| Compound | Space group | Functional | Mean interatomic distance between nitrogen and its 4 nearest neighbouring atoms [Å] | Mean interatomic distance between phosphorus and its 4 nearest neighbouring atoms [Å] |
|---|---|---|---|---|
| Sr9PN5 | Cm | HSE06 | 2.609 | 2.953 |